| compound | space group | system | theory | work function [eV] |
|---|---|---|---|---|
| orthorhombic CaVO3 | Pnma | (121) surface | DFT-PBEsol | 3.96 |